Simulation summary

1. melt-quenched amorphous InGaZnO4 (quench rate 3 K/ps), Zn atom (bonded to 4 O; 3.62 Å from the defect) at an O vacancy with one H 2.2 Å away (charge -1; as H on metal; the missing O was bonded to 2 Ga and 1 Zn; the metals nearest to the vacant site are Ga at 1.6 Å, Ga at 1.6 Å, Zn at 2.1 Å, Ga at 3.2 Å and Zn at 3.4 Å): HSE06 on r²SCAN geometries (remark: such values missed their lab check; a learned potential made the glass; metals trap two of the electrons, and in HSE06 such forms are almost never as stable as charge +1) nuclear quadrupole coupling constant C_Q of ⁶⁷Zn 13.9 MHz
2. gallium zinc oxide (amorphous, 1 Ga per 2 Zn), Zn atom (bonded to 4 O; 3.02 Å from the defect) at interstitial H (charge +1; as a hydroxyl; nearest metals Ga at 2.4 Å, Zn at 2.4 Å, Zn at 2.5 Å, Zn at 2.9 Å and Zn at 3.0 Å): LAK on r²SCAN geometries (remark: such values missed their lab check; a learned potential made the glass; includes a lasting rearrangement of the glass) nuclear quadrupole coupling constant C_Q of ⁶⁷Zn 30.2 MHz
3. indium zinc oxide (amorphous, 1 In per 3 Zn), Zn atom (neighbours O at 1.81, 1.90 and 1.92 Å; nearest metal Zn at 2.76 Å; 2.36 Å from the defect) at an O vacancy (charge +2; the missing O was bonded to 1 In and 3 Zn; nearest metals Zn at 2.4 Å, In at 2.4 Å, Zn at 2.5 Å, Zn at 2.7 Å and Zn at 2.9 Å): LAK on r²SCAN geometries (remark: such values missed their lab check; a learned potential made the glass) nuclear quadrupole coupling constant C_Q of ⁶⁷Zn 58.5 MHz, EFG tensor asymmetry 0.45
4. indium zinc oxide (amorphous, 1 In per 5 Zn), Zn atom (bonded to 4 O; 1.93 Å from the defect) at an O vacancy (charge +2; the missing O was bonded to 1 In and 3 Zn; nearest metals Zn at 1.7 Å, Zn at 1.9 Å, Zn at 2.5 Å, In at 2.7 Å and Zn at 3.3 Å): HSE06 on r²SCAN geometries (remark: such values missed their lab check; a learned potential made the glass; includes a lasting rearrangement of the glass) nuclear quadrupole coupling constant C_Q of ⁶⁷Zn 18.4 MHz
5. amorphous Ga-Zn oxide (Ga:Zn = 1:5), Zn atom (bonded to 4 O at 1.90 to 2.06 Å), defect-free, quenched sample 7: r²SCAN with semicore states (remark: such values missed their lab check; a learned potential made the glass) nuclear quadrupole coupling constant C_Q of ⁶⁷Zn -12.0 MHz
6. indium zinc oxide (amorphous, 1 In per 2 Zn), Zn atom (bonded to 5 O; to 4 O without the defect; 3.31 Å from the defect) at interstitial H (charge +1; as a hydroxyl; nearest metals Zn at 2.4 Å, Zn at 2.4 Å, Zn at 2.5 Å, Zn at 2.6 Å and In at 2.6 Å): HSE06 on r²SCAN geometries (remark: such values missed their lab check; a learned potential made the glass) nuclear quadrupole coupling constant C_Q of ⁶⁷Zn -22.1 MHz
7. gallium zinc oxide (amorphous, 1 Ga per 1 Zn), Zn atom (bonded to 4 O; 3.53 Å from the defect) at interstitial H (charge +1; as a hydroxyl; nearest metals Ga at 2.4 Å, Ga at 2.5 Å, Ga at 2.6 Å, Zn at 2.9 Å and Zn at 3.1 Å): LAK on r²SCAN geometries (remark: such values missed their lab check; a learned potential made the glass; includes a lasting rearrangement of the glass) nuclear quadrupole coupling constant C_Q of ⁶⁷Zn 22.9 MHz